Computed values

Q: What does PBEsol give for CaRuGe (space group #129)?
A: The net magnetic moment μ is 0.00 μB/atom.

Q: What does r2SCAN give for SrPdP (space group #194)?
A: The net magnetic moment μ is 0.00 μB/atom.

Task: estimate the r2SCAN result for CaSc2NiC4 (space group #71).
Answer: net magnetic moment μ 0.11 μB/atom

Task: estimate the r2SCAN result for thallous sulfide (Tl2S) (space group #186).
Answer: net magnetic moment μ 0.00 μB/atom

Task: estimate the r2SCAN result for NaCu2SbS4 (space group I-42m).
Answer: net magnetic moment μ 0.00 μB/atom

Q: What does r2SCAN give for CuBe2BS4 (space group #7)?
A: The net magnetic moment μ is 0.00 μB/atom.

Q: What does r²SCAN+rVV10 give for NaNbOCl4 (space group C2)?
A: The net magnetic moment μ is 0.00 μB/atom.

Q: What does r2SCAN give for Zr5Sb3P (space group #193)?
A: The net magnetic moment μ is 0.00 μB/atom.

Task: estimate the r2SCAN result for SrCaAs2 (space group #194).
Answer: net magnetic moment μ 0.00 μB/atom

Q: What does r²SCAN+rVV10 give for LiHg2GaSe4 (space group #82)?
A: The net magnetic moment μ is 0.00 μB/atom.

Task: estimate the r2SCAN result for MgNiIn2 (space group #63).
Answer: net magnetic moment μ 0.00 μB/atom

Q: What does r2SCAN give for Zr2CuH (space group #119)?
A: The net magnetic moment μ is 0.00 μB/atom.

Task: estimate the r2SCAN result for K3P4N6F4(PF6) (space group #148).
Answer: net magnetic moment μ 0.00 μB/atom

Task: estimate the r2SCAN result for Ho2CoGe6 (space group #38) (remark: 4f moments left out).
Answer: net magnetic moment μ 0.00 μB/atom

Task: estimate the r²SCAN+rVV10 result for Y2NiSb2 (space group P-4m2).
Answer: net magnetic moment μ 0.00 μB/atom

Q: What does HSE06+D3 give for HfGeTe4 (space group #36)?
A: The net magnetic moment μ is 0.00 μB/atom.

Task: estimate the r²SCAN+rVV10 result for Ta4CoSi (space group #124).
Answer: net magnetic moment μ 0.00 μB/atom

Q: What does r²SCAN+rVV10 give for vanadyl arsenate (VO(AsO4)) (space group #12)?
A: The net magnetic moment μ is 0.00 μB/atom.

Q: What does r2SCAN give for KMn2SbSe (space group #107)?
A: The net magnetic moment μ is 0.00 μB/atom.

Q: What does PBEsol give for SbSeS (space group #160)?
A: The net magnetic moment μ is 0.00 μB/atom.

Q: What does r²SCAN+rVV10 give for SrIn2C4 (space group #191)?
A: The net magnetic moment μ is 0.00 μB/atom.

Q: What does r2SCAN give for La3Ni4Ga2 (space group C2/m)?
A: The net magnetic moment μ is 0.00 μB/atom.

Task: estimate the r²SCAN+rVV10 result for GePBr7 (space group #146).
Answer: net magnetic moment μ 0.00 μB/atom

Q: What does r2SCAN give for Mg3In2N (space group P-3m1)?
A: The net magnetic moment μ is 0.00 μB/atom.

Task: estimate the r²SCAN+rVV10 result for CsPd5GaTe2 (space group #123).
Answer: net magnetic moment μ 0.00 μB/atom

Task: estimate the r2SCAN result for Nb3AuZn (space group #198).
Answer: net magnetic moment μ 0.00 μB/atom

Q: What does r2SCAN give for BiSbAsF9 (space group #5)?
A: The net magnetic moment μ is 0.00 μB/atom.

Task: estimate the r²SCAN+rVV10 result for YAgSb2 (space group #129).
Answer: net magnetic moment μ 0.00 μB/atom

Q: What does r²SCAN+rVV10 give for ZrSn2F8 (space group #12)?
A: The net magnetic moment μ is 0.00 μB/atom.

Q: What does r2SCAN give for SrVHO2 (space group #123)?
A: The net magnetic moment μ is 0.00 μB/atom.

Task: estimate the r2SCAN result for LiV2ReO9 (space group P3m1).
Answer: net magnetic moment μ 0.00 μB/atom

Task: estimate the r²SCAN+rVV10 result for K3OCl (space group #62).
Answer: net magnetic moment μ 0.00 μB/atom